According to r2SCAN, Be on Si's site in Pd2Si (P-62m) (the lowest of the inequivalent sites, rich limits set by the pure elements or spontaneous vacancies, ignoring other compounds) (remark: not checked against measurements) has a solution energy of Be under Pd-rich conditions, relative to bulk Be of -1.34 eV and a solution energy of Be under Si-rich conditions, relative to bulk Be of 0.73 eV. According to PBEsol ΔSCF on r²SCAN+rVV10 geometries, a surface Al atom (bonded to 3 N; 1.8 Å below the adsorbate-free surface's top heavy atom) beside intact adsorbed EtSH on AlN(0001), with three F for every four top Al atoms (coverage 1.00 per nm²) (remark: its lab check passed, but had no case like this; the slab has an unscreened polarization field; the slab's own field lowers the top's lines by roughly 0.55 eV against the substrate's; a bond of the surface opens) has a XPS chemical shift of Al 2p3/2 from the substrate component of 0.69 eV.